With HSE06-D3(BJ)//r²SCAN+rVV10, we obtain for the reaction Zr(C2H5)3* + F* + C2H6(g) → Zr(C2H5)4* + HF(g) at a top Zr atom (originally bonded to 6 F) on (100) face of β-ZrF4 (1.54 nm^2 surface supercell) (remark: not checked against measurements) a reaction energy of the ligand's uptake of 3.93 eV. With r²SCAN, we obtain for an O atom (bonded to 1 In, 2 Ga and 1 Zn; 3.38 Å from the defect) at an O vacancy holding one H (charge -1; as H on metal; the missing O was bonded to 1 In and 2 Ga; nearest metals Ga at 1.9 Å, In at 2.5 Å, Ga at 2.7 Å, In at 3.0 Å and In at 3.6 Å) in amorphous In-Ga-Zn oxide (In:Ga:Zn = 1:2:1) (remark: such values missed their lab check; a learned potential made the glass; metals trap two of the electrons, and in HSE06 such forms are almost never as stable as charge +1; includes a lasting rearrangement of the glass) a quadrupole coupling C_Q of ¹⁷O of 1.17 MHz and a field-gradient asymmetry η of 0.56. With PBEsol + Landauer transport, we obtain for H at the Σ11 (113)[1-10] STGB of Ir (fcc) (interstitial solute, 1.17×10¹⁴ atoms/cm²) (remark: the same calculation in r2SCAN missed its lab check on pure metals' clean boundaries; may not be converged) a specific resistance added to the clean boundary's of 0.004 fΩ m², a specific resistance of 0.283 fΩ m², a mean electron reflection probability of 36.7 % and a Landauer conductance per area of 1.299 ×10¹⁵ S/m². With optB88-vdW//r²SCAN+rVV10, we obtain for the reaction O-H* + HfCpCl3 → O-HfCl3* + CpH (HfCpCl3 = trichloro(cyclopentadienyl)hafnium) on TiN(111) covered by a complete O layer continuing the N sublattice, with H on one third of the O atoms (simulation cell cross-section 0.93 nm²) (remark: not checked against measurements) a reaction energy (from the separated reactants to the adsorbed products) of -1.68 eV, a reaction energy (from the separated reactants to the separated products) of -1.19 eV and a desorption energy of the gaseous product of 0.50 eV. Calculations on the etch step (*N)2(*NH)SiH + HF(g) + H2O(g) → (*N)2SiHF···*NH2 + H2O(g) (HF adding across the Si-N back bond (to *NH), with H2O as the proton's relay) on β-Si3N4(0001) with a mixed termination of 6.0 NH2 nm⁻² and 6.0 NH nm⁻² (supercell cross-section 1.50 nm²) with transition-state theory on HSE06-D3(BJ)//r²SCAN+rVV10 (remark: r2SCAN+rVV10 missed its lab check on barriers; the products lie above the transition state) yield a log10 of the rate constant of crossing the barrier in s⁻¹ (from the adsorbed state, 25 °C) of -1.2, a log10 of the rate constant of crossing the barrier in s⁻¹ (from the adsorbed state, 250 °C) of 4.4 and a log10 of the rate constant of crossing the barrier in s⁻¹ (from the adsorbed state, 600 °C) of 7.4. Calculations on the gas-phase reaction TeCl(NH2) → TeCl + NH2 with PBE0-D3(BJ) yield a Te-N distance to the leaving ligand in the reactant of 1.970 Å, a total Wiberg-Mayer bond order to the leaving ligand of 1.02, a relaxed force constant of the bond that breaks of 289 N/m, a Bader charge on the leaving ligand in the reactant of -0.41 e and an electronic dissociation energy to unrelaxed fragments of 277 kJ/mol. Calculations on interstitial H near the interfaces of the Si(110)/SiO2/HfO2 stack (2.3 Å into the amorphous HfO2 from interface 3, the second interface of SiO2 with HfO2, bonded to 1 O at charge +1, bonded to 3 Hf at charge -1) with r²SCAN (remark: one site in one model; shallow levels aren't counted; its depth differs with its charge) yield a stable charge across the gap of Si of 1 e. Calculations on the dissociation of adsorbed SiI3CH3 into adsorbed SiI2CH3 and adsorbed I on the Si-terminated (021) surface of C49-TiSi2 (indexed with a < c < b) with harmonic transition-state theory on RPBE//rev-vdW-DF2 yield a log10 of the backward rate constant in s⁻¹ (300 °C, per site at unit coverages) of 0.8 and a log10 of the reaction probability per collision from the gas (300 °C) of -11.1. Calculations on H interstitial in low-density amorphous InGaZnO4 (5.53 g/cm³) (average of O sites with first-shell composition In2Zn2) with r²SCAN (remark: a learned potential made the glass; not checked against measurements) yield an energy relative to the average O site (charge +1) of -0.04 eV. With transition-state theory on rev-vdW-DF2//r²SCAN+rVV10, we obtain for the reaction HfCpCl3 → HfCl3* + C5H5* (HfCpCl3 = trichloro(cyclopentadienyl)hafnium) at a full inhibitor layer of butanethiol (bound by BuSH → C4H9S* + ½ H2; 6.1 per nm²) on clean Cu(111) surface (cell footprint 1.48 nm², gas pressure set to 10 Pa) (remark: not checked against measurements; a surface atom is drawn up, over an unknown barrier; from a constrained structure, not a true saddle; its electronic state is in doubt; with estimated vibrations) a log10 of the rate constant of the reaction from the adsorbed state in s⁻¹ (250 °C) of -28.6. With r²SCAN, we obtain for an In atom (bonded to 6 O; 3.96 Å from the defect) at interstitial H (charge -1; as H on metal; nearest metals Zn at 1.7 Å, In at 1.9 Å, Zn at 2.5 Å, Ga at 3.0 Å and In at 3.1 Å) in amorphous In-Ga-Zn-O (In:Ga:Zn = 3:1:1) (remark: not checked against measurements; a learned potential made the glass; usually not the lowest form at this charge; without the cell's charged background, about 0.2 eV higher per unit of positive charge; with the core hole its sign may differ) an initial-state In 1s binding-energy shift (relative to its element's mean in the defect-free film) of 0.09 eV and an initial-state In 1s binding-energy shift (relative to the same atom without the defect) of -0.03 eV. Calculations on a native Si interstitial (Si_i) in VSi2 (P6222, #180) with PBEsol + defect scattering theory (remark: not checked against measurements; only the initial slope, as a whole at.% may add far less; another form has nearly the same energy) yield a residual resistivity in the dilute limit (averaged over directions) of 58.4 μΩ cm per at.%.